PdSnSb2 (Cmmm) by r2SCAN => unit-cell parameter a 5.736 Å, b lattice parameter 8.273 Å, lattice constant c 4.161 Å, calculated density 7.883 g/cc, average nearest-neighbor distance 2.734 Å